{"formula": "Ni4TiMg", "sg": "F-43m, no. 216", "case": "substitutional Co on the Ni site, 1-in-16 replacement", "xc": "DFT-r2SCAN", "average DOS within approximately ±0.4 eV of the Fermi level [states/eV per atom]": 0.815}
{"formula": "Sn2Au2PdSb2(110) surface", "sg": "C2/m, no. 12", "case": "7.9 Å thick", "xc": "AM05", "remark": "doubtful: it includes the strain energy of another functional's geometry", "surface energy per unit area [J/m2]": 0.69}
{"formula": "ZnCd4Se5", "sg": "I-4", "xc": "PBEsol+D3", "remark": "doubtful: it includes the strain energy of another functional's geometry", "enthalpy of formation [eV atom⁻¹]": -0.54}
{"formula": "Sr4O3F2(010) surface", "sg": "C2/m, no. 12", "case": "3.6 Å thick", "xc": "DFT (LDA)", "remark": "doubtful: it includes the strain energy of another functional's geometry", "surface energy per unit area [J/m2]": 0.98}
{"formula": "C14 Laves phase ScTc2", "sg": "P63/mmc", "case": "neutral Sc vacancy, 36-atom cell, Sc-rich", "xc": "vdW-DF3-opt1", "remark": "doubtful: it includes the strain energy of another functional's geometry", "defect formation energy [eV]": 4.46}
{"formula": "CuPt6Co4Fe", "sg": "Pmm2, no. 25", "xc": "DFT-r2SCAN", "remark": "doubtful: the k-mesh, or the interpolation on it, may be too coarse", "a-axis length [angstrom]": 2.709}
{"formula": "RhNaS2(11-20) surface", "sg": "P-3m1, no. 164", "case": "10.8 Å thick", "xc": "BEEF-vdW", "surface energy per unit area [J/m2]": 0.99}
{"formula": "ZnPdIr2Sc4", "sg": "R-3m, no. 166", "case": "substitutional Ag on the Zn site, 1-in-4 replacement", "xc": "DFT-r2SCAN", "a-axis length [angstrom]": 4.608, "unit-cell parameter c [angstrom]": 22.60, "average distance from the impurity site to the 8 nearest atoms [angstrom]": 2.846, "relative change in volume per atom [%]": 0.471}